[r²SCAN] CaYAgS3 [#12]: formation energy = -1.82 eV/atom